r²SCAN on HSE06 geometries gives the point defect Ni_Ga in wurtzite GaN (space group P6₃mc, hexagonal) (charge -1, spin 1, about C1 symmetry, nucleus: Ga with 4 N at 1.90 to 1.96 Å, 3.17 Å from the atom with the most spin) (remark: the isotropic part lacks core polarization; in a test radical the isotropic part was over 25% off the all-electron value) an isotropic ⁶⁹Ga hyperfine coupling a of 15.0 MHz and an axial ⁶⁹Ga hyperfine coupling b (A∥ = a + 2b) of 1.11 MHz.
PBEsol on HSE06 geometries gives the Li_Zn–N_O center in monoclinic InGaZnO₄ (space group P2/m, monoclinic) (Ga and Zn ordered in rows, charge -1, spin 1/2, on the O site with 2 Ga and 2 Zn at a mean 2.03 Å, about Cs symmetry, nucleus: Ga with 4 O at 1.88 to 2.09 Å and 1 N at 1.90 Å, 1.9 Å from the atom with the most spin, mean of 2 alike) (remark: the isotropic part lacks core polarization) an isotropic ⁶⁹Ga hyperfine coupling a of -123 MHz and an axial ⁶⁹Ga hyperfine coupling b (A∥ = a + 2b) of 1.21 MHz.